Calculated properties

| Compound | Symmetry | Theory | Result |
|---|---|---|---|
| PdSnF6 | No. 166 | N12 | calculated band gap 0.98 eV |
| SrBrCl | No. 65 | PET-MAD-S 1.6 (machine-learned potential) | average volume per atom 36.3 Å³ per atom |